compound	symmetry	system	functional	remark	formation enthalpy [eV]
La3Al4Si6	P-3m1	neutral Al vacancy (site 1 of 2), 52-atom cell, from the pure elements	r2SCAN	doubtful	1.26
Ag3FrRb2Sb2	R-3m, no. 166	neutral Ar in an interstitial position (Ar_i), 32-atom cell, from the pure elements	PET-MAD-S 1.6 (machine-learned potential)	-	1.89
CaO3Sn	P21/c, no. 14	neutral missing O atom (v_O) (next to 2 Ca and 2 Sn), 40-atom cell, from the pure elements	PBEsol	-	4.21
Ag2BiSnTe4	P2/m, no. 10	neutral missing Sn atom (v_Sn), 32-atom cell, from the pure elements	HSE06	doubtful: it includes the strain energy of another functional's geometry	1.51
CSi11	Pmm2, no. 25	neutral missing Si atom (v_Si) (site 3 of 7), 48-atom cell, Si-rich	PBEsol	-	2.56
ordered TaW1.5Mo0.5N3	P3m1, no. 156	neutral missing N atom (v_N) (next to 4 W), 48-atom cell, from the pure elements	WC	doubtful: it includes the strain energy of another functional's geometry	1.77
Bi2S3	P-1, no. 2	neutral missing S atom (v_S) (6-fold site), 30-atom cell, Bi-rich	BLYP+D3	doubtful: it includes the strain energy of another functional's geometry	1.54
Ge13Sn	Cm, no. 8	neutral missing Ge atom (v_Ge) (site 5 of 13), 42-atom cell, Ge-rich	r2SCAN	doubtful	2.71
ordered In0.875Ga0.125Se0.875S0.125	Pm, no. 6	neutral missing Se atom (v_Se) (site 2 of 7), 32-atom cell, from the pure elements	r2SCAN	doubtful: it includes the strain energy of another functional's geometry	2.55
AsGa3N2	P63mc, no. 186	neutral missing Ga atom (v_Ga) (next to 3 N), 48-atom cell, from the pure elements	r2SCAN	-	1.90
NiO6Sr4	R-3c, no. 167	neutral missing Ni atom (v_Ni), 44-atom cell, from the pure elements	r²SCAN+rVV10	-	7.07
BaNb2O6Ti2	P4/mmm, no. 123	neutral missing Ti atom (v_Ti), 33-atom cell, from the pure elements	HSE06	doubtful: it includes the strain energy of another functional's geometry	4.22
Al3Ge2La	P63/mmc, no. 194	neutral H in an interstitial position (H_i), 48-atom cell, from the pure elements	HSE06	doubtful: it includes the strain energy of another functional's geometry	0.09
PbGe4O9	C2	neutral O vacancy (site 5 of 5), 28-atom cell, from the pure elements	r²SCAN+rVV10	-	3.64
Al6PtRh5	Cmmm, no. 65	neutral missing Al atom (v_Al) (next to 6 Al, 2 Pt and 6 Rh), 36-atom cell, from the pure elements	vdW-DF	doubtful: it includes the strain energy of another functional's geometry	1.40
Ge2MnO7Sr2 melilite	-	neutral missing O atom (v_O) (site 3 of 3), 48-atom cell, from the pure elements	PBEsol	-	3.31
TaCo2Ni	P4/mmm	neutral Co-on-Ni antisite, 32-atom cell, from the pure elements	r²SCAN+rVV10	doubtful: it includes the strain energy of another functional's geometry	0.23
beta-FeLiO4P	-	neutral missing O atom (v_O) (3-fold site), 28-atom cell, from the pure elements	vdW-DF-C09	doubtful: it includes the strain energy of another functional's geometry	4.53
C7Hf5Ta2	P-1, no. 2	neutral missing C atom (v_C) (next to 3 Hf and 3 Ta), 28-atom cell, from the pure elements	PET-OMAD-S (machine-learned potential)	-	1.54
LaTe4Y3	Cmmm, no. 65	neutral missing Te atom (v_Te) (next to 1 La and 5 Y), 48-atom cell, from the pure elements	PET-OMAD-S (machine-learned potential)	-	3.17
Ba2OFAt	C2/m	neutral Ba vacancy (5-fold site), 30-atom cell, from the pure elements	r2SCAN	doubtful: it includes the strain energy of another functional's geometry	8.42
AsIrZr	P31m, no. 157	neutral As-on-Ir antisite defect (As_Ir), 27-atom cell, from the pure elements	HSE06	doubtful: it includes the strain energy of another functional's geometry	1.82
B2Co8NiSi4	I-42m, no. 121	neutral Ni-on-Co antisite defect (Ni_Co), 30-atom cell, from the pure elements	r2SCAN	-	-0.24
Rh3Sn	P63/mmc, no. 194	neutral Rh-on-Sn antisite defect (Rh_Sn), 24-atom cell, Sn-rich	PBEsol	-	1.91